Calculated properties

1. Mn(CN)2 (space group P-43m), transition: Curie: r²SCAN+rVV10 fit to orders Curie-Weiss temperature by the fit to orders -431 K, magnon bandwidth by the fit to orders 44 meV
2. NiTiN2 (space group I41/amd), transition: Néel: r²SCAN fit to orders Curie-Weiss temperature by the fit to orders -1013 K, magnon bandwidth by the fit to orders 303 meV, magnon speed by the fit to orders 135.7 km/s
3. LiMo2O4 (space group P4122), transition: Néel: r²SCAN+U fit to orders Curie-Weiss temperature by the fit to orders -681 K
4. Cr2S2BrCl (space group P3m1), transition: Curie: r²SCAN+rVV10 fit to orders Curie-Weiss temperature by the fit to orders 546 K, magnon bandwidth by the fit to orders 140 meV
5. VO (space group Cmcm), transition: Néel: r²SCAN+U fit to orders Curie-Weiss temperature by the fit to orders -2727 K
6. CsVH3 (space group P63/mmc), transition: Néel: r²SCAN+rVV10 fit to orders Curie-Weiss temperature by the fit to orders -1569 K, magnon bandwidth by the fit to orders 248 meV, magnon speed by the fit to orders 92.7 km/s
7. VO(OH) (space group Pc), transition: Néel: r²SCAN+U fit to orders Curie-Weiss temperature by the fit to orders 85 K, magnon bandwidth by the fit to orders 96 meV, magnon speed by the fit to orders 13.1 km/s
8. ZnFeOCl3 (space group P-4m2), transition: Néel: r²SCAN+U+rVV10 fit to orders Curie-Weiss temperature by the fit to orders -671 K, magnon bandwidth by the fit to orders 57 meV, magnon speed by the fit to orders 21.9 km/s
9. Sr2Mn3O8 (space group C2/m), transition: Curie: r²SCAN+U fit to orders Curie-Weiss temperature by the fit to orders 13 K
10. FeOsCl8 (space group C2/c), transition: Néel: r²SCAN+U+rVV10 fit to orders Curie-Weiss temperature by the fit to orders -80 K
11. Mn2HF3 (space group P-421m), transition: Néel: r²SCAN+U fit to orders Curie-Weiss temperature by the fit to orders -185 K
12. CaFe2O4 (space group Cmcm), transition: Néel: r²SCAN fit to orders Curie-Weiss temperature by the fit to orders -707 K [measured: CaFe2O4 (Pnma): Curie-Weiss temperature -580 K]
13. MnFe3O5 (space group Cmcm), transition: Curie: r²SCAN+U fit to orders Curie-Weiss temperature by the fit to orders -571 K
14. CuFe2CrS5 (space group Pnma), transition: Néel: r²SCAN fit to orders Curie-Weiss temperature by the fit to orders -1689 K
15. tetrahedral LiFeO2, transition: Néel: r²SCAN+U fit to orders Curie-Weiss temperature by the fit to orders -1052 K, magnon bandwidth by the fit to orders 108 meV, magnon speed by the fit to orders 32.9 km/s
16. MgCoTe2 (space group I-42d), transition: Néel: r²SCAN+rVV10 fit to orders Curie-Weiss temperature by the fit to orders -491 K, magnon bandwidth by the fit to orders 69 meV, magnon speed by the fit to orders 32.1 km/s
17. CoFeF6 (space group P21/c), transition: Curie: r²SCAN+U fit to orders Curie-Weiss temperature by the fit to orders -607 K, magnon bandwidth by the fit to orders 79 meV
18. VO2 (space group Pca21): r²SCAN+U fit to orders Curie-Weiss temperature by the fit to orders 323 K, spin-wave stiffness by the fit to orders 331 meV Å² [measured: VO2 (rutile, P42/mnm): Curie-Weiss temperature -720 K (magnetic susceptibility)]
19. Ba2Ca3Gd2Te8 (space group P2), transition: Curie: r²SCAN+rVV10 fit to orders Curie-Weiss temperature by the fit to orders -19 K, magnon bandwidth by the fit to orders 2 meV
20. RbCr2Cl5 (space group Cmmm), transition: Néel: r²SCAN+U+rVV10 fit to orders Curie-Weiss temperature by the fit to orders -255 K, magnon bandwidth by the fit to orders 31 meV, magnon speed by the fit to orders 14.6 km/s
21. TiTcO4 (space group Cmmm), transition: Néel: r²SCAN+U fit to orders Curie-Weiss temperature by the fit to orders -489 K
22. LiFeF4 (space group P-421m), transition: Néel: r²SCAN+U fit to orders Curie-Weiss temperature by the fit to orders -217 K, magnon bandwidth by the fit to orders 22 meV, magnon speed by the fit to orders 7.3 km/s
23. MnBr2 (space group P-31m), transition: Curie: r²SCAN+U+rVV10 fit to orders Curie-Weiss temperature by the fit to orders -126 K, magnon bandwidth by the fit to orders 19 meV, spin-wave stiffness by the fit to orders 131 meV Å² [measured: MnBr2 (P-3m1): Curie-Weiss temperature -2 K (fit 70-180 K)]
24. SrFe2O4 (space group Ama2), transition: Néel: r²SCAN fit to orders Curie-Weiss temperature by the fit to orders -1921 K, magnon bandwidth by the fit to orders 187 meV, magnon speed by the fit to orders 54.5 km/s
25. Cr2VMoO8 (space group Imm2): r²SCAN+U fit to orders Curie-Weiss temperature by the fit to orders 185 K, spin-wave stiffness by the fit to orders 89 meV Å²
26. Rb2HgMnCl6 (space group Fm-3m), transition: Néel: r²SCAN+U fit to orders Curie-Weiss temperature by the fit to orders -127 K, magnon bandwidth by the fit to orders 9 meV, magnon speed by the fit to orders 6.9 km/s
27. MnPt3O6 (space group Cmmm), transition: Néel: r²SCAN+U fit to orders Curie-Weiss temperature by the fit to orders -54 K, magnon bandwidth by the fit to orders 5 meV, magnon speed by the fit to orders 2.0 km/s
28. FeCr(BO3)2 (space group R-3), transition: Curie: r²SCAN+U fit to orders Curie-Weiss temperature by the fit to orders -213 K, magnon bandwidth by the fit to orders 40 meV, spin-wave stiffness by the fit to orders 260 meV Å²
29. FeOF (space group Cm), transition: Curie: r²SCAN+U fit to orders Curie-Weiss temperature by the fit to orders -1145 K, magnon bandwidth by the fit to orders 100 meV
30. KFeSe2 (space group P21/c), transition: Néel: r²SCAN fit to orders Curie-Weiss temperature by the fit to orders -1997 K, magnon bandwidth by the fit to orders 258 meV, magnon speed by the fit to orders 100.3 km/s
31. CrF2 (space group I4/mcm), transition: Néel: r²SCAN+U fit to orders Curie-Weiss temperature by the fit to orders -853 K, magnon bandwidth by the fit to orders 93 meV, magnon speed by the fit to orders 39.7 km/s
32. TlNiCl3 (space group Pm-3m), transition: Néel: r²SCAN+U+rVV10 fit to orders Curie-Weiss temperature by the fit to orders -628 K, magnon bandwidth by the fit to orders 136 meV, magnon speed by the fit to orders 56.9 km/s